Calculated properties

the gas-phase reaction TiCpEt3 → TiCpEt2 + Et by PBE0-D3(BJ) -> bond dissociation enthalpy at 298 K 196.9 kJ/mol, reaction entropy at 298 K and 1 bar 185 J/(mol K)
SiCl2CH3* → SiClCH3* + Cl* on the Si-terminated C54-TiSi2(111) surface by r2SCAN+rVV10//rev-vdW-DF2 (remark: the same calculation in rev-vdW-DF2 missed its lab check) -> activation barrier from the adsorbed reactant 0.16 eV